First-principles data

According to r2SCAN molecular dynamics, the recoil ejection of F from the surface of reconstructed bare monoclinic HfO2(001) with O then replaced by 2 F at 0.9 per nm² (kick along the outward normal to the F atom, which has 2 F-Hf bonds to the surface and is outermost, 1.06 nm² cell at 0 K, one trajectory after a recoil of 8.717 eV) (remark: the fragment may still share charge with the slab where its flight was stopped) has a net potential-energy increase ΔE_p after 55.91 fs of 6.31 eV.